First-principles data

## Zn2TiO4 (Fd-3m), temperature: 300, mass of: Zn, mass: 50.9
Boltzmann equation in PET-MAD, on a structure that the potential relaxed and DFT didn't, with Zn's mass set to 50.9 results
orientationally averaged κph at T = 300 K from the BTE with a machine-learned force field and an artificial mass for one element: 10.00 W/mK
largest eigenvalue of the κl tensor at 300 K (Peierls–Boltzmann equation, machine-learned force field, mass of one species rescaled): 10.00 W/mK
phonon thermal conductivity κph in the lowest-κ direction at 300 K, from the Boltzmann equation with an ML potential and a modified mass for one element: 10.00 W/mK
κL,max/κL,min at 300 K with the mass of one element altered (MLIP, BTE): 1.00
average isotopically pure lattice thermal conductivity at 300 K (BTE, machine-learning potential, atomic mass of one element changed): 10.10 W/mK
mean frequency-normalised phonon broadening at 300 K from Boltzmann transport using an ML force field with one element's atomic mass artificially changed: 3.24 %

## MgSc2Te4 (C2/m), temperature: 300, mass of: Mg, mass: 72.6
Boltzmann equation in PET-MAD, on a structure that the potential relaxed and DFT didn't, with Mg's mass set to 72.6 results
orientationally averaged κph at T = 300 K from the BTE with a machine-learned force field and an artificial mass for one element: 1.56 W/mK
largest eigenvalue of the κl tensor at 300 K (Peierls–Boltzmann equation, machine-learned force field, mass of one species rescaled): 2.02 W/mK
phonon thermal conductivity κph in the lowest-κ direction at 300 K, from the Boltzmann equation with an ML potential and a modified mass for one element: 0.97 W/mK
κL,max/κL,min at 300 K with the mass of one element altered (MLIP, BTE): 2.08
average isotopically pure lattice thermal conductivity at 300 K (BTE, machine-learning potential, atomic mass of one element changed): 1.57 W/mK
mean frequency-normalised phonon broadening at 300 K from Boltzmann transport using an ML force field with one element's atomic mass artificially changed: 3.04 %

## BeO2Zn (I-42d, no. 122), temperature: 300, mass of: Be, mass: 65.4
Boltzmann equation in PET-MAD, on a structure that the potential relaxed and DFT didn't, with Be's mass set to 65.4 results
orientationally averaged κph at T = 300 K from the BTE with a machine-learned force field and an artificial mass for one element: 26.02 W/mK
largest eigenvalue of the κl tensor at 300 K (Peierls–Boltzmann equation, machine-learned force field, mass of one species rescaled): 27.83 W/mK
phonon thermal conductivity κph in the lowest-κ direction at 300 K, from the Boltzmann equation with an ML potential and a modified mass for one element: 22.40 W/mK
κL,max/κL,min at 300 K with the mass of one element altered (MLIP, BTE): 1.24
average isotopically pure lattice thermal conductivity at 300 K (BTE, machine-learning potential, atomic mass of one element changed): 27.23 W/mK
mean frequency-normalised phonon broadening at 300 K from Boltzmann transport using an ML force field with one element's atomic mass artificially changed: 1.23 %

## CuGaO2 (R-3m), temperature: 300, mass of: Ga, mass: 52.0
Boltzmann equation in PET-MAD, on a structure that the potential relaxed and DFT didn't, with Ga's mass set to 52 results
orientationally averaged κph at T = 300 K from the BTE with a machine-learned force field and an artificial mass for one element: 30.25 W/mK
largest eigenvalue of the κl tensor at 300 K (Peierls–Boltzmann equation, machine-learned force field, mass of one species rescaled): 49.25 W/mK
phonon thermal conductivity κph in the lowest-κ direction at 300 K, from the Boltzmann equation with an ML potential and a modified mass for one element: 20.75 W/mK
κL,max/κL,min at 300 K with the mass of one element altered (MLIP, BTE): 2.37
average isotopically pure lattice thermal conductivity at 300 K (BTE, machine-learning potential, atomic mass of one element changed): 30.95 W/mK
mean frequency-normalised phonon broadening at 300 K from Boltzmann transport using an ML force field with one element's atomic mass artificially changed: 2.08 %